DFT results

Calculations on scandium orthotantalate in Pnc2, orthorhombic with RPA@r2SCAN yield an energy difference ΔE with respect to the P2/c ordered configuration of 19.75 meV/atom.